Calculated properties

Q: What does PET-MAD-S 1.6+D3(BJ) (machine-learned potential) give for luzonite-type In0.25Ga0.75P?
A: The mixing energy relative to InP and GaP in the F-43m structure is 23.05 meV atom⁻¹.

Q: What does RPBE give for ordered In0.75Ga0.25P in P-43m?
A: The mixing energy relative to InP and GaP in the F-43m structure is 14.35 meV atom⁻¹.

Q: What does GFN1-xTB (tight binding) give for CuAu-ordered In0.5Ga0.5P?
A: The mixing energy relative to InP and GaP in the F-43m structure is -126 meV atom⁻¹.